Q: What does r²SCAN on r²SCAN+rVV10 geometries give for a surface Si atom (bonded to 3 Si, and to C of the adsorbate; 1.9 Å below the adsorbate-free surface's top heavy atom) beside reacted AlMe3 (split into C2H6AlCl (with Cl from the slab, with no bond to the surface) and CH3 (on Si)) on Cl/Si(100)-(2×1) (1 ML, one Cl per dimer atom) (surface coverage 0.85 nm⁻²) (remark: other products may be lower)?
A: The Bader charge of Si (ground state) is 0.86 e and the Bader charge of Si (with the core hole, counting its charge) is -0.65 e.

Task: estimate the r²SCAN result for interstitial Li in α-quartz SiO2 in P3221 (charge +1, atom: Si with 4 O at 1.59 to 1.64 Å and 1 Li at 2.55 Å, 2.6 Å from the defect).
Answer: Bader charge of Si (ground state) 3.22 e and change in the Bader charge of Si (from the perfect crystal) -0.01 e

Q: What does r²SCAN give for a substitutional boron impurity at the silicon site in hafnon (HfO₄Si) (charge -1, atom: Si with 4 O at 1.62 to 1.63 Å, 3.6 Å from the defect)?
A: The Bader charge of Si (ground state) is 3.19 e and the change in the Bader charge of Si (from the perfect crystal) is 0.00 e.

Task: estimate the r²SCAN result for the hydrogen–nitrogen complex (Hᵢ–Nᵢ) in 4H-CSi in P6₃mc, hexagonal (4H host, defect of charge 0 at the C site having 4 Si atoms between 1.88 and 1.90 Å away).
Answer: Bader charge of Si (mean over 2 atoms 3.1 Å from the defect's centre) 2.71 e, Bader charge of C (mean over 2 atoms 3.1 Å from the defect's centre) -2.73 e, Bader charge of Si (one atom 3.4 Å from the defect's centre) 2.73 e, Bader charge of C (one atom 3.6 Å from the defect's centre) -2.74 e, Bader charge of C (one atom 3.7 Å from the defect's centre) -2.71 e and Bader charge of Si (mean over 2 atoms 4.7 Å from the defect's centre) 2.76 e

Q: What does r²SCAN on r²SCAN+rVV10 geometries give for a Si atom (in SiH3; bonded to 3 H, and to Co of the surface) of reacted Si2H6 (split into SiH3 (on Co) and SiH3 (on Co and Si)) on bare CoSi2(111), ending in a Si-Co-Si trilayer (coverage 0.91 per nm²) (remark: other products may be lower)?
A: The Bader charge of Si (ground state) is 1.96 e, the Bader charge of Si (with the core hole, counting its charge) is 1.04 e and the adsorbate's gain of Bader electrons with the core hole (which overstates the charge transfer) is 0.97.

Q: What does r²SCAN give for a substitutional silicon impurity at the aluminum site in alpha-Al₂O₃ (charge -1, atom: Si with 3 O at 1.72 Å, part of the defect)?
A: The Bader charge of Si (ground state) is 1.75 e.

Task: estimate the r²SCAN on r²SCAN+rVV10 geometries result for a surface Si atom (bonded to 3 N, and to C of the adsorbate; 0.2 Å below the adsorbate-free surface's top heavy atom; Si-N 1.72 to 1.81 Å, Si-adsorbate C 1.86 Å) beside reacted SiMe3(NMe2) (split into C4H11NSi (on N and Si), H (on N) and CH3 (on Si)) on beta-Si₃N₄ (0001) (clean surface) (surface coverage 0.67 nm⁻²) (remark: the surface is metastable, as it has a lower form; other products may be lower).
Answer: Bader charge of Si (ground state) 2.98 e and Bader charge of Si (with the core hole, counting its charge) 2.58 e

Q: What does r²SCAN on r²SCAN+rVV10 geometries give for a surface Si atom (bonded to Si and 3 Ni, and to 2 O of the adsorbate; 0.6 Å above the adsorbate-free surface's top heavy atom) beside reacted RuO4 (split into O3Ru (on Ni and Si) and O (on Si)) on bare Pnma-NiSi(010) (shortest cell edge along b) (surface coverage 0.89 nm⁻²) (remark: the thin slab distorts; the surface is metastable, as it has a lower form; other products may be lower)?
A: The Bader charge of Si (ground state) is 1.82 e and the Bader charge of Si (with the core hole, counting its charge) is 1.29 e.

Q: What does r²SCAN on r²SCAN+rVV10 geometries give for a Si atom (in Cl2Si; bonded to 2 Cl, and to Si and Ge of the surface) of reacted SiCl2 (inserted into a surface Ge-Si bond) on H-terminated Si₀.₅Ge₀.₅(100)-(2×1) (one H per dimer atom) (surface coverage 0.82 nm⁻²) (remark: one random arrangement of the alloy; other products may be lower)?
A: The Bader charge of Si (ground state) is 1.36 e, the Bader charge of Si (with the core hole, counting its charge) is 0.57 e and the adsorbate's gain of Bader electrons with the core hole (which overstates the charge transfer) is 1.16.

Task: estimate the r²SCAN on r²SCAN+rVV10 geometries result for a Si atom (bonded to 4 O, and to Mo of the surface) of intact adsorbed Si(OEt)4 on uncovered (110) face of molybdenum (surface coverage 0.89 nm⁻²) (remark: partly dissociated, with a bond stretched by over 18%).
Answer: Bader charge of Si (ground state) 2.22 e, Bader charge of Si (with the core hole, counting its charge) 2.03 e and adsorbate's gain of Bader electrons with the core hole (which overstates the charge transfer) 0.88

Task: estimate the r²SCAN on r²SCAN+rVV10 geometries result for a Si atom (in SiH; bonded to H, and to 2 Ru of the surface) of reacted SiH2I2 (split into SiH (on Ru), H (on Ru), I (on Ru) and I (on Al and Ru)) on bare RuAl(110) (coverage 1.00 per nm²) (remark: other products may be lower).
Answer: Bader charge of Si (ground state) 1.20 e, Bader charge of Si (with the core hole, counting its charge) 0.02 e and adsorbate's gain of Bader electrons with the core hole (which overstates the charge transfer) 1.82